formula, space group, system, functional, result
ZrCoGe, "Pnma, #62", +1% uniaxial strain parallel to [010], r²SCAN, DOS near EF (about ±0.4 eV) 0.676 states/eV per atom; elastic strain energy 1.056 meV per atom; uniaxial tensile stress (negative in compression) 1.989 GPa
Sn5SiGe6, P3m1, -1% biaxial strain in the (0001) plane, AM05, DOS near EF (about ±0.4 eV) 0.092 states/eV per atom; elastic strain energy 2.201 meV per atom; average in-plane stress (tensile positive) -1.280 GPa